| compound | space group | case | theory | remark | result | lab value |
|---|---|---|---|---|---|---|
| Ti3MoIr2 | Cmmm | - | DFT-HSE06 | - | D(E) averaged from about 0.2 eV below to about 0.2 eV above E_F 0.191 states/eV per atom | - |
| rhombohedral Pd1 Pt1 Sr2 | #160 | in the unit cell of Sr2PdCu | r2SCAN+D3(BJ) | - | D(E) averaged from about 0.2 eV below to about 0.2 eV above E_F 0.582 states/eV per atom; mean Fermi velocity ⟨v_F⟩ 2.793 10⁵ m/s | - |
| cubic As1 H1 Ti1 | #216 | - | MS2 | - | D(E) averaged from about 0.2 eV below to about 0.2 eV above E_F 0.664 states/eV per atom; mean Fermi velocity ⟨v_F⟩ 1.945 10⁵ m/s | - |
| hexagonal Hf1 Zr2 | #191 | - | DFT (LDA) | - | D(E) averaged from about 0.2 eV below to about 0.2 eV above E_F 0.800 states/eV per atom; mean Fermi velocity ⟨v_F⟩ 3.807 10⁵ m/s | - |
| tetragonal niobium digermanide | #139 | in the unit cell of VGe2 | r2SCAN+SOC | - | D(E) averaged from about 0.2 eV below to about 0.2 eV above E_F 0.263 states/eV per atom; mean Fermi velocity ⟨v_F⟩ 7.665 10⁵ m/s | - |
| rhombohedral As1 Bi2 S1 | #166 | - | optB88-vdW | - | D(E) averaged from about 0.2 eV below to about 0.2 eV above E_F 0.560 states/eV per atom; mean Fermi velocity ⟨v_F⟩ 8.130 10⁵ m/s | - |
| RhP | Pnma | - | DFT-HSE06 | - | D(E) averaged from about 0.2 eV below to about 0.2 eV above E_F 0.305 states/eV per atom | - |
| hexagonal Li3 Nb4 | #191 | - | DFT-PBEsol | doubtful | D(E) averaged from about 0.2 eV below to about 0.2 eV above E_F 1.038 states/eV per atom | - |
| K | Im-3m | +1% biaxial strain in the (001) plane | DFT (LDA) | - | D(E) averaged from about 0.2 eV below to about 0.2 eV above E_F 0.665 states/eV per atom; mean Fermi velocity ⟨v_F⟩ 8.661 10⁵ m/s; ħω_p (directional average) 4.689 eV; Drude plasma frequency for light polarized in the basal plane 4.687 eV; unscreened plasma frequency along c 4.693 eV; direction-averaged ρλ 19.24 10⁻¹⁶ Ω m² | unstrained K (Im-3m): plasma energy 3.9 eV, plasma energy 3.84 eV (300 K, extrapolated from infrared, Drude fit from infrared); unstrained K (bcc, Im-3m): plasma energy 3.72 eV (optical) |
| MgHf3C | Pm-3m | on the lattice of MgTi3C | DFT-PBEsol | - | D(E) averaged from about 0.2 eV below to about 0.2 eV above E_F 0.407 states/eV per atom; ħω_p (directional average) 4.636 eV; direction-averaged ρλ 12.85 10⁻¹⁶ Ω m² | - |
| D022 tantalum trialuminide | - | - | DFT-PBEsol | - | D(E) averaged from about 0.2 eV below to about 0.2 eV above E_F 0.170 states/eV per atom; mean Fermi velocity ⟨v_F⟩ 3.365 10⁵ m/s; ħω_p (directional average) 1.979 eV; Drude plasma frequency for light polarized in the basal plane 1.931 eV; unscreened plasma frequency along c 2.073 eV; direction-averaged ρλ 50.07 10⁻¹⁶ Ω m² | - |
| trigonal Ca1 Ga2 Si2 | #164 | in the unit cell of LaGa2Si2 | DFT-HSE06 | - | D(E) averaged from about 0.2 eV below to about 0.2 eV above E_F 0.229 states/eV per atom | - |
| NiAl2 | Fm-3m | - | OFR2 | - | D(E) averaged from about 0.2 eV below to about 0.2 eV above E_F 0.433 states/eV per atom; mean Fermi velocity ⟨v_F⟩ 8.872 10⁵ m/s | - |
| orthorhombic Cu3 Ta1 Ti2 | #47 | - | DFT-PBEsol | - | D(E) averaged from about 0.2 eV below to about 0.2 eV above E_F 1.019 states/eV per atom; direction-averaged ρλ 6.080 10⁻¹⁶ Ω m² | - |
| tetragonal Ga5 Rh4 Ru1 | #123 | - | DFT (LDA) | - | D(E) averaged from about 0.2 eV below to about 0.2 eV above E_F 0.267 states/eV per atom | - |
| trigonal Al1 Ni1 Zn1 Zr1 | #164 | in the unit cell of ZrNiAuAl | r2SCAN+rVV10 | - | D(E) averaged from about 0.2 eV below to about 0.2 eV above E_F 0.532 states/eV per atom | - |